First-principles data

Formula & Symmetry & Theory & Energy above hull [meV/atom] & Cohesive energy [eV/atom] & Density [g/cm³] \\
\hline
LiAgGeF6 & P-31c, #163 & DFT (r2SCAN) & 7 & 4.02 & 4.29 \\